Computed values

At the PET-OMAD-S (machine-learned potential) level, Ba4Zn2PNAs2 in Pm shows a heat of formation of -0.81 eV per atom.

At the r2SCAN+D3(BJ) level, Ti6Bi2P in P-62m shows a heat of formation of -0.60 eV per atom.